La3AlGe in Fmmm / r2SCAN / formation energy from the elements -0.60 eV per atom
Sn<sub>3</sub>Nb<sub>2</sub>Zr<sub>3</sub> in P6<sub>3</sub>/mcm, #193 / r2SCAN / mean interband ε″ (800–2500 nm) 29